Calculated properties

[PBE] NbW in Cmmm: enthalpy of formation = -0.05 eV per atom
[PBE] Ti3Se4Te2 in P-3m1 (remark: doubtful: it includes the strain energy of another functional's geometry): enthalpy of formation = -0.96 eV per atom
[PBE] Na3BiSe3 in P213: enthalpy of formation = -0.85 eV per atom
[SevenNet-l3i5 (machine-learned potential)] rock-salt silver chloride in Fm-3m, started as rocksalt: enthalpy of formation = -0.46 eV per atom; vs experiment: formation enthalpy -127 kJ/mol (cubic, 298 K)
[r2SCAN] LaIrSi3 in I4mm (remark: doubtful: it includes the strain energy of another functional's geometry): enthalpy of formation = -0.89 eV per atom
[PBEsol] CsSn in Cmcm: enthalpy of formation = -0.23 eV per atom
[PBEsol] platinum digermanide in P6/mmm: enthalpy of formation = 0.20 eV per atom
[PBE] BaTiO3 in Amm2: enthalpy of formation = -3.11 eV per atom; vs experiment: BaTiO3 (P4mm): formation enthalpy -1659.8 kJ/mol (298 K)